{"compound": "AsPRh", "space_group": "P1", "system": "neutral hydrogen at an interstitial site (H_i), vs. pure elements, 36 atoms/cell", "method": "PET-MAD-S 1.6 (machine-learned potential)", "energy of formation [eV]": 0.76}
{"compound": "Pt2RhSn4", "space_group": "R-3m", "method": "PET-OMAD-S (machine-learned potential)", "arithmetic mean of the Voigt and Reuss shear moduli [GPa]": 36.75, "modulus of elasticity (Hill average) [GPa]": 100.0, "elastic stiffness constant C11 [GPa]": 158.7, "elastic stiffness constant C12 [GPa]": 112.9, "elastic stiffness constant C13 [GPa]": 85.32, "elastic stiffness constant C33 [GPa]": 192.1}
{"compound": "KZnSb", "space_group": "P-6m2", "system": "(11-20) surface, 9.0 Å film", "method": "LDA", "computed bandgap [eV]": 0.76}
{"compound": "Ge8S3Te5", "space_group": "Cm", "method": "HSE06", "computed largest gap near EF [eV]": 0.816, "computed gap between the highest occupied and lowest unoccupied levels [eV]": 0.816}
{"compound": "CuRu3Ta2Ti2", "space_group": "R3m", "system": "neutral tantalum on the ruthenium site (TaRu) (site 2 of 3), vs. pure elements, 32 atoms/cell", "method": "optB88-vdW", "remark": "doubtful: it includes the strain energy of another functional's geometry", "energy of formation [eV]": 0.71}
{"compound": "CsCl-type CoSi", "space_group": "Pm-3m", "method": "PBEsol+DMFT", "largest local d moment surviving at long times in the paramagnet [μB]": 0.258, "maximum equal-time d-shell moment [μB]": 1.314}
{"compound": "H4PdRb2 (100) surface", "space_group": "P4_2/mnm", "system": "11.6 Å slab", "method": "PBEsol+DMFT", "largest local d moment surviving at long times in the paramagnet [μB]": 0.018, "maximum equal-time d-shell moment [μB]": 0.660}
{"compound": "Ca3MgN6Nb2", "space_group": "P1", "method": "r²SCAN", "transverse elastic wave velocity in the polycrystal [km/s]": 3.400, "ΘD (elastic) [K]": 459.8}